Calculated properties

Task: estimate the r2SCAN meta-GGA result for Au4Ta in C2/m.
Answer: bulk modulus B 183 GPa

Q: What does DFT (PBEsol) give for Mg2Si2Y in P4/mmm?
A: The bulk modulus B is 74 GPa.

Experimentally, NiS2 (Pa-3) has a bulk modulus of 109 GPa (vaesite, isothermal, linear P-V fit to 4 GPa, static compression).
Task: estimate the r2SCAN meta-GGA result for vaesite (nickel disulfide).
Answer: bulk modulus B 112 GPa

Task: estimate the HSE03 result for AsNi5Si in P4/mmm.
Answer: bulk modulus B 200 GPa